Task: estimate the rev-vdW-DF2 result for Zn(C2H5)2 adsorbed on Mo(110) precovered with 2.3 (Cp) per nm² (1.75 nm² cell).
Answer: shortest Zn-Mo distance (adsorbate Zn, surface Mo) 2.62 Å, shortest C-Mo distance (adsorbate C, surface Mo) 2.40 Å, longest Zn-C bond length in the adsorbate 2.24 Å and C–C bond distance in the adsorbate 1.53 Å